Simulation summary

| Formula | Method | Valence offset (film less substrate) [eV] | Conduction offset (film less substrate) [eV] |
|---|---|---|---|
| CaAl4O7(100) on BaAl2O4(0001) | r2SCAN+rVV10 with HSE06 band edges | 0.437 | 0.683 |
| SrCuAs(10-10) on GaSb(100) | r2SCAN+rVV10 with HSE06 band edges | 0.379 | 0.289 |